DFT results

## 3-layer stack of BN in Ab Bc Ca stacking, stacking listed bottom to top, anions in uppercase, under an out-of-plane electric field D/ε0, positive pointing up, fixed atomic positions
LDA results
remark: not checked against measurements
frozen-ion polarizability normal to the layers per area divided by the vacuum permittivity ε_0 (slope of potential jump vs. field): 6.24 Å

## a 3-layer stack of MoSe2 in AbA BcB CaC stacking, sites lettered from the bottom, anions in capitals, in an applied vertical field D/ε0, positive upward, atoms held fixed
rev-vdW-DF2 results
remark: not checked against measurements
frozen-ion polarizability normal to the layers per area divided by the vacuum permittivity ε_0 (slope of potential jump vs. field): 17.06 Å

## H-type WSe2/MoSe2 heterobilayer with AbA/BaB stacking (bottom/top), first letter is the lowest site, anion sites in capitals, strained into a common cell, applied E_⊥ = D/ε_0, positive toward the top layer, atoms fixed
HSE06 on r2SCAN+rVV10 geometries results
remark: not checked against measurements
frozen-ion polarizability normal to the layers per area divided by the vacuum permittivity ε_0 (slope of potential jump vs. field): 11.02 Å

## an antiparallel bilayer of HfSe2 in AbC AcB stacking, sites lettered from the bottom, anions in capitals, in an applied vertical field D/ε0, positive upward, atoms held fixed
r2SCAN+rVV10 results
remark: not checked against measurements
frozen-ion polarizability normal to the layers per area divided by the vacuum permittivity ε_0 (slope of potential jump vs. field): 10.25 Å